First-principles data

| Compound | Case | Functional | Remark | net charge on Hf from ground-state IAO population analysis [e] |
|---|---|---|---|---|
| Hf0.5Zr0.5O2/SiO2/Si(001) | Hf atom (bonded to 6 O at 1.97 to 2.41 Å; 4.3 Å from the defect's centre; 0.7 Å into the amorphous SiO2 from the SiO2/Hf0.5Zr0.5O2 interface nearest the channel's lower face) at interstitial H (charge +1; 2.8 Å into the amorphous SiO2 from the SiO2/Hf0.5Zr0.5O2 interface nearest the channel's lower face) in a stack | HSE06 | one small model of the interface | 1.67 |
| a-HfO2 on a-Al2O3 | Hf atom (bonded to 6 O at 2.05 to 2.26 Å; 2.6 Å from the defect's centre; 3.4 Å into the amorphous HfO2 from the interface) at an O vacancy (charge 0; 5.1 Å into the amorphous HfO2 from the interface) in a stack | HSE06 | one small model of the interface | 1.36 |
| non-crystalline HfO2 on top of a single WS2 monolayer | Hf atom (bonded to 6 O at 1.93 to 2.41 Å; 2.5 Å from the defect's centre; 6.1 Å into the amorphous HfO2 from the interface) at an O vacancy (charge +2; 4.2 Å into the amorphous HfO2 from the interface) in a stack | HSE06 on HSE06+D3(BJ) geometries | one small model of the interface | 1.54 |